Computed values

DFT (r2SCAN) run on Ga2O3 (C2/m), (101) surface, β-gallia-type structure, axes b < c < a, β = 104°, 16.4 Å slab, relaxed in the 1×1 cell, a corrugated cut whose sides interlock by 1.27 Å, with Ga outermost on both sides, for the Ga atom 0.63 Å below the outermost atom (remark: may depend on the slab's thickness; the clean faces are a reconstruction, which may need heat to form) finished: outward displacement from the ideal bulk position = 0.72 Å, displacement parallel to the surface from the ideal bulk site = 1.74 Å, partial charge from Bader analysis = 1.90 e, nearest Ga–O separation = 1.763 Å
DFT (r2SCAN) run on barium metatitanate(110) surface (P4mm, #99), tetragonal perovskite structure, 16.8 Å slab, relaxed in the 1×1 cell, a cut that shares one atomic plane's atoms between the two sides, with O outermost on both sides, for the Ti atom 1.26 Å below the outermost atom (remark: in r2SCAN the structure is unstable, or nearly so, even before it's strained; may depend on the slab's thickness) finished: outward displacement from the ideal bulk position = -0.11 Å, displacement parallel to the surface from the ideal bulk site = 0.15 Å, partial charge from Bader analysis = 2.17 e, nearest Ti–O separation = 1.746 Å
DFT (r2SCAN) run on hafnium(IV) oxide(010) surface (P2₁/c, #14), baddeleyite structure (a < b < c, monoclinic angle β = 100°), 15.5 Å slab relaxed in 1×1, cleavage plane between layers 0.08 Å apart, O termination on both surfaces, O atom at depth 0.01 Å from the outermost atom (remark: may depend on the slab's thickness; the slab may have begun to change phase, so it may depend on the thickness) finished: outward displacement from the ideal bulk position = 0.03 Å, displacement parallel to the surface from the ideal bulk site = 1.08 Å, partial charge from Bader analysis = -1.24 e, nearest O–Hf separation = 1.978 Å
DFT (r2SCAN) run on beryllium selenide(111) surface (F4̄3m, #216), slab thickness 20.9 Å, surface cell 1×1, ions relaxed, plane spacing d = 2.24 Å at the cut, as-cut terminations Be and Se, Be side, Be atom nearest the vacuum (remark: may depend on the slab's thickness) finished: outward displacement from the ideal bulk position = -0.37 Å, displacement parallel to the surface from the ideal bulk site = 0.00 Å, partial charge from Bader analysis = 1.48 e, nearest Be–Se separation = 2.129 Å, atomic magnetic moment = 0.14 μ_B